Calculated properties

At the HISS+SOC level, MoSnSSe₃ (space group P3m1, #156) shows a DOS within ~0.2 eV of EF of 0.190 states/eV per atom.

At the PBEsol level, Sr₂Zn₃O₅ (space group Immm, #71) shows an effective mass of electrons of 0.28 m_0.